DFT results

r2SCAN meta-GGA run on amorphous In-Ga-Zn oxide (In:Ga:Zn = 1:4:1), O atom (bonded to 2 Ga and 1 Zn; 3.06 Å from the defect) at an O vacancy (charge +2; the missing O was bonded to 1 In, 2 Ga and 1 Zn; nearest metals In at 2.4 Å, Ga at 2.5 Å, Zn at 2.7 Å, Ga at 2.8 Å and Zn at 3.2 Å) (remark: such values missed their lab check; a learned potential made the glass; includes a lasting rearrangement of the glass) finished: quadrupole coupling C_Q of ¹⁷O = 5.37 MHz, field-gradient asymmetry η = 0.53
r2SCAN meta-GGA run on amorphous Ga-Zn mixed oxide with a molar Ga-to-Zn ratio of 5:1, O atom (bonded to 1 Ga and 2 Zn; to 2 Ga and 2 Zn without the defect; 3.31 Å from the defect) at interstitial H (charge -1; as a hydroxyl; nearest metals Zn at 2.5 Å, Ga at 2.5 Å, Ga at 2.6 Å, Ga at 2.6 Å and Ga at 2.8 Å) (remark: such values missed their lab check; a learned potential made the glass; metals trap two of the electrons) finished: quadrupole coupling C_Q of ¹⁷O = -3.34 MHz, field-gradient asymmetry η = 0.39
r2SCAN with semicore states run on amorphous Ga-Zn oxide (Ga:Zn = 1:1), O atom (bonded to 2 Ga and 1 Zn at 1.81 to 1.95 Å) (the higher in coupling of 2 such), defect-free, quenched sample 7 (remark: such values missed their lab check; a learned potential made the glass) finished: quadrupole coupling C_Q of ¹⁷O = 5.22 MHz
r2SCAN meta-GGA run on amorphous In-Zn oxide (In:Zn = 1:3), O atom (neighbours Zn at 1.94 Å (which has 4 O), Zn at 1.99 Å (4 O), Zn at 2.06 Å (4 O), Zn at 2.07 Å (4 O); 3.94 Å from the defect) at an O vacancy (charge 0; the missing O was bonded to 4 Zn; nearest metals Zn at 1.2 Å, Zn at 1.5 Å, Zn at 2.6 Å, Zn at 3.0 Å and Zn at 3.0 Å) (remark: such values missed their lab check; a learned potential made the glass; it may ionize in a larger cell; includes a lasting rearrangement of the glass) finished: quadrupole coupling C_Q of ¹⁷O = 2.85 MHz, field-gradient asymmetry η = 0.70
HSE06 on r2SCAN geometries run on amorphous In-Ga-Zn oxide (In:Ga:Zn = 3:2:1), O atom (bonded to 3 In and 1 Ga; 3.75 Å from the defect) at interstitial H (charge -1; as H on metal; nearest metals In at 1.8 Å, In at 2.2 Å, Zn at 2.8 Å, In at 3.2 Å and Ga at 3.4 Å) (remark: such values missed their lab check; a learned potential made the glass; usually not the lowest form at this charge) finished: quadrupole coupling C_Q of ¹⁷O = 3.36 MHz
HSE06 on r2SCAN geometries run on amorphous In-Ga mixed oxide with a molar In-to-Ga ratio of 1:5, O atom (bonded to 3 Ga; 3.74 Å from the defect) at interstitial H (charge +1; as a hydroxyl; nearest metals Ga at 2.4 Å, Ga at 2.5 Å, In at 2.5 Å, Ga at 2.7 Å and Ga at 3.3 Å) (remark: such values missed their lab check; a learned potential made the glass) finished: quadrupole coupling C_Q of ¹⁷O = 6.71 MHz
LAK on r2SCAN geometries run on amorphous Ga-Zn oxide (Ga:Zn = 2:1), O atom (bonded to 2 Ga and 1 Zn; 2.76 Å from the defect) (the lower in coupling of 2 such) at an O vacancy with one H 3.6 Å away (charge -1; as H on metal; the missing O was bonded to 2 Ga and 1 Zn; the metals nearest to the vacant site are Ga at 1.5 Å, Ga at 1.6 Å, Zn at 2.1 Å, Ga at 3.2 Å and Ga at 3.2 Å) (remark: such values missed their lab check; a learned potential made the glass; metals trap two of the electrons; includes a lasting rearrangement of the glass) finished: quadrupole coupling C_Q of ¹⁷O = 4.75 MHz
r2SCAN meta-GGA run on amorphous In-Zn mixed oxide with a molar In-to-Zn ratio of 2:1, O atom (bonded to 2 In and 2 Zn; 3.52 Å from the defect) at an O vacancy (charge 0; the missing O was bonded to 2 In and 1 Zn; nearest metals In at 1.5 Å, In at 1.9 Å, Zn at 2.1 Å, Zn at 3.6 Å and In at 3.6 Å) (remark: such values missed their lab check; a learned potential made the glass; includes a lasting rearrangement of the glass) finished: quadrupole coupling C_Q of ¹⁷O = 3.48 MHz, field-gradient asymmetry η = 0.75
LAK on r2SCAN geometries run on amorphous In-Ga mixed oxide with a molar In-to-Ga ratio of 2:1, O atom (bonded to 3 In and 1 Ga at 1.96 to 2.29 Å), defect-free, quenched sample 3 (remark: such values missed their lab check; a learned potential made the glass) finished: quadrupole coupling C_Q of ¹⁷O = -2.36 MHz
LAK on r2SCAN geometries run on amorphous In-Ga mixed oxide with a molar In-to-Ga ratio of 1:2, O atom (bonded to 3 Ga; 2.82 Å from the defect) at an O vacancy holding one H (charge -1; as H on metal; the missing O was bonded to 3 Ga; nearest metals Ga at 2.0 Å, Ga at 2.0 Å, Ga at 2.6 Å, In at 3.2 Å and Ga at 3.3 Å) (remark: such values missed their lab check; a learned potential made the glass; metals trap two of the electrons, and in HSE06 such forms are almost never as stable as charge +1) finished: quadrupole coupling C_Q of ¹⁷O = 3.97 MHz
r2SCAN with semicore states run on amorphous indium gallium zinc oxide with an atomic ratio of In:Ga:Zn = 10:1:1, O atom (bonded to 4 In at 2.14 to 2.26 Å), defect-free, quenched sample 7 (remark: such values missed their lab check; a learned potential made the glass) finished: quadrupole coupling C_Q of ¹⁷O = 2.72 MHz
LAK on r2SCAN geometries run on amorphous indium gallium zinc oxide with an atomic ratio of In:Ga:Zn = 1:3:6, O atom (bonded to 1 Ga and 2 Zn at 1.82 to 1.97 Å), defect-free, quenched sample 8 (remark: such values missed their lab check; a learned potential made the glass) finished: quadrupole coupling C_Q of ¹⁷O = 4.80 MHz
r2SCAN meta-GGA run on amorphous In-Zn mixed oxide with a molar In-to-Zn ratio of 5:1, O atom (bonded to 3 In and 1 Zn; 3.91 Å from the defect) at an O vacancy (charge +2; the missing O was bonded to 4 In; nearest metals In at 2.3 Å, In at 2.7 Å, In at 2.7 Å, In at 2.9 Å and In at 3.5 Å) (remark: such values missed their lab check; a learned potential made the glass; includes a lasting rearrangement of the glass) finished: quadrupole coupling C_Q of ¹⁷O = 2.41 MHz, field-gradient asymmetry η = 0.64
r2SCAN meta-GGA run on amorphous indium gallium zinc oxide with an atomic ratio of In:Ga:Zn = 2:1:3, O atom (bonded to 1 In, 1 Ga and 1 Zn; 3.21 Å from the defect) at an O vacancy holding one H (charge -1; as H on metal; the missing O was bonded to 1 Ga and 3 Zn; nearest metals Ga at 1.8 Å, Zn at 1.9 Å, Zn at 2.5 Å, Zn at 2.9 Å and Zn at 3.3 Å) (remark: such values missed their lab check; a learned potential made the glass; it may ionize in a larger cell; metals trap two of the electrons, and in HSE06 such forms are almost never as stable as charge +1) finished: quadrupole coupling C_Q of ¹⁷O = 5.19 MHz, field-gradient asymmetry η = 0.49
LAK on r2SCAN geometries run on a-InGaZnO4 (cooling rate 3 K/ps), O atom (bonded to 2 In and 2 Zn; 2.62 Å from the defect) at an O vacancy holding one H (charge -1; as H on metal; the missing O was bonded to 2 In and 2 Zn; nearest metals In at 1.7 Å, Zn at 1.9 Å, In at 2.1 Å, Zn at 2.4 Å and Ga at 3.4 Å) (remark: such values missed their lab check; a learned potential made the glass; it may ionize in a larger cell; metals trap two of the electrons, and in HSE06 such forms are almost never as stable as charge +1) finished: quadrupole coupling C_Q of ¹⁷O = 2.29 MHz
LAK on r2SCAN geometries run on amorphous Ga-Zn mixed oxide with a molar Ga-to-Zn ratio of 1:5, O atom (bonded to 1 Ga and 2 Zn at 1.80 to 1.90 Å), defect-free, quenched sample 3 (remark: such values missed their lab check; a learned potential made the glass) finished: quadrupole coupling C_Q of ¹⁷O = 4.06 MHz
r2SCAN with semicore states run on am-Ga2O3, O atom (bonded to 3 Ga at 1.88 to 1.92 Å), defect-free, quenched sample 6 (remark: such values missed their lab check; a learned potential made the glass) finished: quadrupole coupling C_Q of ¹⁷O = 6.33 MHz
LAK on r2SCAN geometries run on amorphous indium gallium zinc oxide with an atomic ratio of In:Ga:Zn = 2:3:1, O atom (bonded to 3 In and 1 Zn; to 3 In without the defect; 3.51 Å from the defect) at an O vacancy holding one H (charge +1; as H on metal; the missing O was bonded to 2 In and 2 Ga; nearest metals In at 2.1 Å, Ga at 2.2 Å, Ga at 2.4 Å, In at 2.5 Å and Zn at 2.9 Å) (remark: such values missed their lab check; a learned potential made the glass) finished: quadrupole coupling C_Q of ¹⁷O = 4.49 MHz
r2SCAN with semicore states run on amorphous Ga-Zn mixed oxide with a molar Ga-to-Zn ratio of 1:2, O atom (bonded to 1 Ga and 2 Zn at 1.85 to 1.92 Å), defect-free, quenched sample 6 (remark: such values missed their lab check; a learned potential made the glass) finished: quadrupole coupling C_Q of ¹⁷O = 4.59 MHz
LAK on r2SCAN geometries run on amorphous In-Ga-Zn oxide (In:Ga:Zn = 4:1:1), O atom (bonded to 4 In; 2.65 Å from the defect) at an O vacancy with one H 3.5 Å away (charge -1; as H on metal; the missing O was bonded to 2 In and 1 Ga; the metals nearest to the vacant site are In at 1.7 Å, In at 1.8 Å, In at 2.1 Å, In at 3.0 Å and In at 3.6 Å) (remark: such values missed their lab check; a learned potential made the glass; it may ionize in a larger cell; metals trap two of the electrons, and in HSE06 such forms are almost never as stable as charge +1) finished: quadrupole coupling C_Q of ¹⁷O = 1.79 MHz
LAK on r2SCAN geometries run on amorphous indium gallium zinc oxide with an atomic ratio of In:Ga:Zn = 1:2:1, O atom (bonded to 1 In, 1 Ga and 1 Zn; 3.15 Å from the defect) at an O vacancy holding two H (charge +2; as one H on metal and a hydroxyl; the missing O was bonded to 2 In, 1 Ga and 1 Zn; nearest metals Zn at 2.0 Å, In at 2.2 Å, In at 2.3 Å, Ga at 2.5 Å and In at 3.4 Å) (remark: such values missed their lab check; a learned potential made the glass) finished: quadrupole coupling C_Q of ¹⁷O = 3.35 MHz
HSE06 on r2SCAN geometries run on amorphous In-Ga oxide (In:Ga = 1:1), O atom (bonded to 1 In and 2 Ga; 3.49 Å from the defect) at an O vacancy (charge +2; the missing O was bonded to 1 In and 2 Ga; nearest metals In at 2.2 Å, Ga at 2.4 Å, Ga at 2.8 Å, In at 2.9 Å and In at 3.4 Å) (remark: such values missed their lab check; a learned potential made the glass; includes a lasting rearrangement of the glass) finished: quadrupole coupling C_Q of ¹⁷O = 5.17 MHz
LAK on r2SCAN geometries run on amorphous indium gallium zinc oxide with an atomic ratio of In:Ga:Zn = 2:1:2, O atom (bonded to 2 Ga and 1 Zn; 3.17 Å from the defect) at interstitial H (charge -1; as H on metal; nearest metals Zn at 1.7 Å, Ga at 2.0 Å, Zn at 2.0 Å, Ga at 3.1 Å and Zn at 3.2 Å) (remark: such values missed their lab check; a learned potential made the glass; usually not the lowest form at this charge) finished: quadrupole coupling C_Q of ¹⁷O = 4.55 MHz